DFT results

1. Ca₆MgCu₂ (Immm): DFT (r2SCAN) plasma frequency ω_p 2.70 eV, v_F,rms 3.04 ×10⁵ m/s, resistivity–mean free path product (ρλ) 22.7 ×10⁻¹⁶ Ω m², minimum plasma frequency 2.32 eV, maximum plasma frequency 3.08 eV, resistivity scaling figure of merit ρλ for the best axis 18.4 ×10⁻¹⁶ Ω m²